tetragonal Sr₄MoWCr₂O₁₂ in I4/mmm, tetragonal; HSEsol (remark: not the ground state; doubtful); calculated E_gap 0.00 eV
tetragonal TaVSe₅ in I4mm, tetragonal, at 0.5 GPa; DFT (PBEsol); atomic volume 35.8 Å3/atom
monoclinic Sc₅InN₆ in P2/m, monoclinic, +2% uniaxial strain along [010]; MACE-MPA-0 (machine-learned potential); atomic volume 11.8 Å3/atom
trigonal MnFe₂PtGe₂ in P3m1, trigonal, on the lattice of MnFe2NiGe2; DFT (PBE); density of states within about 0.2 eV of the Fermi energy 0.504 states/eV per atom; spin polarization P close to the Fermi level 44.21 %; maximum local spin moment 3.108 μB
monoclinic PdNi₇Ge₄Si₄ in Pm, monoclinic, +1.5% biaxial strain in the (001) plane; DFT (PBEsol); density of states within about 0.4 eV of the Fermi energy 0.338 states/eV per atom
monoclinic WTi₃O₈ in Cm, monoclinic; DFT-LDA; ΔH_f -3.10 eV per atom
R8 Ge in R3̄, rhombohedral, +0.8% biaxial strain in the (0001) plane; GFN1-xTB (tight binding); calculated E_gap 0.00 eV
orthorhombic HfZr₃O₈ in Pmmm, orthorhombic; vdW-DF-C09; effective mass of electrons 0.77 m₀
NiAlCo in P3m1, on the lattice of NiIrCo; DFT (PBEsol); magnetic moment 0.00 μ_B/atom
hexagonal MgAu₂Al in P6₃/mmc, hexagonal, -3% uniaxial strain along [0001]; DFT (PBE); lattice parameter a 4.441 Å; lattice constant c 8.454 Å; calculated density 10.24 g/cc; mean nearest-neighbour distance 2.707 Å; shortest Au nearest-neighbour distance 2.664 Å; distance from Au to its farthest first-shell neighbor 2.943 Å
monoclinic InGa₅P₃As₃ in Pm, monoclinic, +2% uniaxial strain along [001]; DFT (PBEsol); lattice parameter a 5.552 Å; cell parameter along the b axis 3.963 Å; lattice constant c 12.20 Å; calculated density 4.832 g/cc; mean nearest-neighbour distance 2.408 Å; shortest Ga nearest-neighbour distance 2.367 Å
orthorhombic GeSiCSn in Pmm2, orthorhombic; PET-OMat-S (machine-learned potential); atomic volume 18.8 Å3/atom
orthorhombic HfZrW₂Mo₂ in Imm2, orthorhombic, at 6 GPa; rev-vdW-DF2; density of states within about 0.2 eV of the Fermi energy 0.480 states/eV per atom
cubic perovskite KMnF3 in Pm-3m, no spin; DFT (PBEsol); lattice parameter a 3.939 Å; calculated density 4.104 g/cc; mean nearest-neighbour distance 2.132 Å [experiment: KMnF3 (cubic perovskite, Pm-3m): a = 4.182 Å (X-ray diffraction); KMnF3 (perovskite, Pm-3m): density = 3.395 g/cm³ (pycnometry)]
tetragonal HfZrO₄ in P4̄m2, tetragonal, +4.5% biaxial strain in the (001) plane, other dimensions held; DFT (PBEsol) (remark: without LO-TO splitting); ω_max(Γ) 604 cm-1
trigonal Sc₂Ge₂Te₅ in P3̄m1, trigonal; DFT-LDA (remark: without LO-TO splitting); ω_max(Γ) 248 cm-1